Simulation summary

With GGA-PBE, we obtain for spinel Cr2HgS4 a density of 5.22 g/cm³, an energy above competing phases of -1 meV/atom and a cohesive energy of 3.53 eV/atom. Experimentally, it has a density of 5.32 g/cm³ (spinel).
With r²SCAN, we obtain for CaCdSr in No. 127 a density of 3.53 g/cm³, an energy above competing phases of 22 meV/atom, a cohesive energy of 1.88 eV/atom and a states at Fermi level of 0.76 per eV per atom.
With GGA-PBE, we obtain for HgS in No. 205 a density of 7.97 g/cm³, an energy above competing phases of 98 meV/atom, a cohesive energy of 1.68 eV/atom and a states at Fermi level of 0.02 per eV per atom. In experiments on HgS (cinnabar (α, hexagonal), P3121), the density is 8.18 g/cm³. In experiments on HgS (phase not stated), the cohesive energy is 398.3 kJ/mol, or 2.064 eV per atom (enthalpy of atomisation at 298 K).
Calculations on CuFeVO5 in P-1 with r²SCAN yield a density of 4.26 g/cm³, an energy above competing phases of 30 meV/atom and a cohesive energy of 5.22 eV/atom.
With r²SCAN+U, we obtain for Li4Mn5O11 in No. 2 a density of 4.23 g/cm³ and an energy above competing phases of 70 meV/atom.
With GGA-PBE, we obtain for alpha-GaGeTe a density of 4.87 g/cm³, an energy above competing phases of 1 meV/atom and a cohesive energy of 3.17 eV/atom. When GaGeTe (R-3m) is measured, the density is 5.46 g/cm³ (rhombohedral, calculated from lattice parameters, X-ray).
Calculations on LaMnSi3 in No. 107 with r²SCAN yield a density of 5.12 g/cm³, an energy above competing phases of 145 meV/atom, a cohesive energy of 4.64 eV/atom and a states at Fermi level of 0.56 per eV per atom.
Calculations on Br6Cs2KY in No. 225 with r²SCAN+rVV10 yield a density of 3.68 g/cm³, an energy above competing phases of 25 meV/atom and a cohesive energy of 3.68 eV/atom.
With r²SCAN+rVV10, we obtain for Cl6CuSb in No. 146 a density of 3.34 g/cm³, an energy above competing phases of 46 meV/atom and a cohesive energy of 2.72 eV/atom.
Calculations on U4CoGa12 in Im-3m with r²SCAN yield a density of 9.82 g/cm³, an energy above competing phases of -22 meV/atom, a cohesive energy of 3.98 eV/atom and a states at Fermi level of 0.26 per eV per atom.
Calculations on LiNbO3 in No. 40 with r²SCAN yield a density of 1.97 g/cm³ and a cohesive energy of 5.92 eV/atom. In the lab, LiNbO3 (trigonal 3m, R3c) shows a density of 4.64 g/cm³ (single crystal).
With r²SCAN+rVV10, we obtain for GdRbS2 in No. 166 a density of 4.62 g/cm³, an energy above competing phases of -184 meV/atom and a cohesive energy of 4.96 eV/atom.